Task: estimate the r2SCAN result for Na2DyWO4(PO4) (No. 73).
Answer: average partial charge on sodium by Bader partitioning 0.91 e, average partial charge on dysprosium by Bader partitioning 2.29 e, average partial charge on tungsten by Bader partitioning 2.94 e, average partial charge on phosphorus by Bader partitioning 3.88 e and average partial charge on oxygen by Bader partitioning -1.36 e

Q: What does r2SCAN give for SrCu2Ga (Pmmn)?
A: The real relative permittivity (n² − k²) at 633 nm is -10 and the ε″(633 nm) is 12.

Task: estimate the r2SCAN+rVV10 result for C9H6INO (No. 14).
Answer: energy above hull (E_hull) 395 meV/atom, cohesion energy 5.09 eV per atom, ρ_calc 2.22 g/cm^3 and E_form (SOC) 0.052 eV per atom

Q: What does r2SCAN give for TaSb2 (No. 140)?
A: The Ta 5d orbital occupancy per atom is 4.2, the band center ε_5d − EF of occupied Ta states is -2.83 eV, the Sb 5s orbital occupancy per atom is 1.6, the band center ε_5s − EF of occupied Sb states is -10.02 eV, the Sb 5p orbital occupancy per atom is 3.3 and the band center ε_5p − EF of occupied Sb states is -3.84 eV.

Task: estimate the r2SCAN result for PbYCuSe2S (No. 63).
Answer: Pb 6s orbital occupancy per atom 2.0, Pb 6s-band center vs. VBM (occupied states) -7.65 eV, Pb 6p orbital occupancy per atom 1.4, Y 4d orbital occupancy per atom 1.9, Cu 3d orbital occupancy per atom 9.7 and Cu 3d-band center vs. VBM (occupied states) -1.79 eV

Q: What does r2SCAN+rVV10 give for ScP2S6 (No. 146)?
A: The unscreened Drude plasma energy is 1.26 eV, the minimum unscreened ħω_p over polarizations is 0.81 eV, the lowest-energy plasmon is 19.25 eV, the solar absorptance of an opaque sample is 80 %, the visible light transmittance of a 10 nm film is 87 % and the energy width ΔE of the hyperbolic window is 0.00 eV.

Task: estimate the r2SCAN+U result for CaInPuBr6 (No. 163).
Answer: atomic volume 37.8 Å³/atom

Task: estimate the r2SCAN+U+rVV10 result for K3Mn2SnBr9 (No. 164).
Answer: largest on-site spin moment (sphere-integrated) 4.49 Bohr magnetons